crystal	space group	system	functional	remark	result
m-HfO2	-	F(i) defect, net spin 1 μB at charge 0 and 0 μB at charge -1, in a metastable form at charge -1	HSE06	such energies were too low in their lab check	vertical emission energy for radiative capture of an electron by the defect in charge state 0 2.11 eV; vertical photoionization energy for electron emission from charge state -1 5.52 eV
α-quartz SiO2	P3_221, No. 154	Y(Si) defect, net spin 1 μB at charge 0 and 0 μB at charge -1	r²SCAN	it has rearranged away from the named sites; such energies were too low in their lab check	vertical emission energy for radiative capture of an electron by the defect in charge state 0 5.06 eV; vertical photoionization energy for electron emission from charge state -1 6.23 eV; vertical emission energy for radiative hole capture at charge state -1 0.38 eV; E_opt (vertical), hole photoionization to the valence band from charge 0 1.54 eV
4H-SiC	-	Rh(Si) defect, on the hexagonal site of Si, net spin 0 μB at charge +1 and 1 μB at charge 0	DD-r²SCAN	such values missed their lab check	vertical emission energy for radiative capture of an electron by the defect in charge state +1 1.47 eV; vertical photoionization energy for electron emission from charge state 0 2.13 eV; vertical emission energy for radiative hole capture at charge state 0 1.37 eV; E_opt (vertical), hole photoionization to the valence band from charge +1 2.03 eV
monoclinic Ga2O3	-	Vac(O) defect, on the O site with 3 Ga neighbours at a mean 1.91 Å, net spin 1 μB at charge +1 and 0 μB at charge 0, in a metastable form at charge 0	DD-r²SCAN	one charge is never the lowest (negative U); such values missed their lab check	vertical emission energy for radiative capture of an electron by the defect in charge state +1 0.62 eV; vertical photoionization energy for electron emission from charge state 0 3.36 eV